{"compound": "α-cristobalite SiO2(101) with single silanols (one OH per surface Si) at 4.9 per nm²", "system": "reaction O-Ta(NMe2)4* + OH → O-Ta(NMe2)3(OH)* + NMe2 (ligand's substitution by a radical; following O-H* + Ta(NMe2)5 → O-Ta(NMe2)4* + HNMe2; the grafted Ta is bonded to one O of the surface), surface supercell of 1.63 nm²", "method": "r²SCAN+rVV10", "remark": "the saddle may be that of another motion", "d(Ta–O) at the TS (bond formed) [angstrom]": 2.00, "d(Ta–N) at the TS (bond cleaved) [angstrom]": 3.25, "lower bound on the imaginary frequency of the transition state [cm⁻¹]": 48}